Ta2NbS6 (No. 162) (on the lattice of Ta2CrS6) was studied in rev-vdW-DF2, where its average nearest-neighbour interatomic distance equals 2.471 Å and its mean distance d_avg of the 6 nearest atoms from the Nb site equals 2.482 Å.
Sb2Se2Te (No. 160) (+2.25% shear strain between [11-20] and [1-100]) was studied in HSE06+D3, where its average nearest-neighbour interatomic distance equals 2.874 Å, its shortest bond length from Sb to its first coordination sphere equals 2.771 Å and its maximum distance from Sb to its first-shell neighbors equals 3.009 Å.
Within DFT (r2SCAN), Ti2ZnN MAX phase (+3.38% shear strain between [0001] and [11-20]) is found to have an average nearest-neighbour interatomic distance of 2.237 Å, a shortest bond length from Zn to its first coordination sphere of 2.756 Å and a maximum distance from Zn to its first-shell neighbors of 3.009 Å.
Within DFT-PBEsol, Ni3Au (No. 139) (on the lattice of Ni3Cu) is found to have an average nearest-neighbour interatomic distance of 2.462 Å and a mean distance d_avg of the 12 nearest atoms from the Au site of 2.464 Å.